Computed values

RhSbS3 [P21/m] was studied in PET-MAD-S 1.6+D3(BJ) (machine-learned potential), where its heat of formation equals -0.51 eV/atom.
Within PBEsol, an As dopant on a Te site (As_Te) in a sheet of WSTe (substitution level 1/12) (remark: doubtful) is found to have a WF of 5.18 eV.
The (110) surface of Mg3La4Co2 [P2/m] (9.9 Å film) was studied in PBEsol, where its WF equals 2.93 eV.
Within r2SCAN, a (11-20) film of FrCrSe2 (about 8 Å thick (on the ordered crystal's own axes), with Na for the outermost Fr) is found to have a theoretical band gap Eg of 0.43 eV.